Calculated properties

crystal	case	method	remark	result
amorphous In-Ga-Zn oxide (In:Ga:Zn = 5:1:6)	O atom (bonded to 2 In, 1 Ga and 1 Zn; 2.89 Å from the defect) at an O vacancy holding two H (charge +2; as one H on metal and a hydroxyl; the missing O was bonded to 1 In, 1 Ga and 1 Zn; nearest metals Zn at 1.7 Å, Ga at 2.0 Å, In at 2.8 Å, Zn at 3.3 Å and Zn at 3.3 Å)	r2SCAN	not checked against measurements; a learned potential made the glass; without the cell's charged background, about 0.2 eV higher per unit of positive charge; with the core hole its sign may differ	initial-state O 1s binding-energy shift (relative to its element's mean in the defect-free film) 0.22 eV; initial-state O 1s binding-energy shift (relative to the same atom without the defect) 0.10 eV
the gas-phase dissociation SiEt(OMe) → SiEt + OCH3	-	CCSD(T)//ωB97X-D3(BJ)	not checked against measurements	bond dissociation energy at 0 K 4.74 eV